Simulation summary

Ta2AsP (space group Imm2), 1 + 1 superlattice; SCAN; mean density of states in a window of roughly ±0.4 eV centred on EF: 0.183 states/eV per atom
Sc2AgMg (space group Cmcm); rMS-RPBEl; mean density of states in a window of roughly ±0.4 eV centred on EF: 0.859 states/eV per atom
CrRu2Zn2 (space group #139); PBEsol; mean density of states in a window of roughly ±0.4 eV centred on EF: 0.775 states/eV per atom
CoRuCuAl2 (space group Pmn21), 2 + 2 superlattice; PBEsol; mean density of states in a window of roughly ±0.4 eV centred on EF: 0.788 states/eV per atom; near-EF spin polarization: -4.09 %; max. atomic spin moment ms: 0.159 μB
Ga2AlBP3Sb (space group #156), m/n superlattice, m = 2, n = 2; LDA; mean density of states in a window of roughly ±0.4 eV centred on EF: 0.173 states/eV per atom
ordered Pd2Te0.5S0.5 (space group #187), m/n superlattice, m = 1, n = 1; HSE06; mean density of states in a window of roughly ±0.4 eV centred on EF: 0.437 states/eV per atom; arithmetic mean of the Voigt and Reuss shear moduli: 18.61 GPa; VRH Young's modulus: 53.29 GPa; max. Γ phonon freq. (computed cell): 206.0 cm⁻¹; Poisson's ratio (Voigt–Reuss–Hill average): 0.431; polycrystalline longitudinal elastic wave velocity vl: 4.090 km/s
BeCu2SiSe4 (space group Amm2); rMS-RPBEl; mean density of states in a window of roughly ±0.4 eV centred on EF: 0.159 states/eV per atom
Ti6SnPb (space group #200), m/n superlattice, m = 1, n = 1; rMS-RPBEl; mean density of states in a window of roughly ±0.4 eV centred on EF: 1.450 states/eV per atom
Pd3CuIn (space group #15); LDA; mean density of states in a window of roughly ±0.4 eV centred on EF: 0.414 states/eV per atom
Fe2MnPt (space group #187); PBEsol; mean density of states in a window of roughly ±0.4 eV centred on EF: 1.200 states/eV per atom; near-EF spin polarization: -8.60 %; max. atomic spin moment ms: 2.880 μB
IrRhCo8 (space group P2/m), 1 + 1 superlattice; PBEsol; mean density of states in a window of roughly ±0.4 eV centred on EF: 1.361 states/eV per atom; near-EF spin polarization: -30.82 %; max. atomic spin moment ms: 1.667 μB
Ni2CuAl3 (space group Cmmm); r2SCAN; mean density of states in a window of roughly ±0.4 eV centred on EF: 0.274 states/eV per atom